Calculated properties

| Formula | Space group | Theory | Average volume per atom [A^3/atom] |
|---|---|---|---|
| Cu2Zr6PN | C2/m | PET-OMAD-S (machine-learned potential) | 17.6 |